Calculated properties

* orthorhombic BaAgSO (#47): HSE (remark: doubtful: the cell and its end members may not have kept one structure) energy of mixing from BaAgO2 and BaAgS2 in the P4/mmm structure 190.5 meV/atom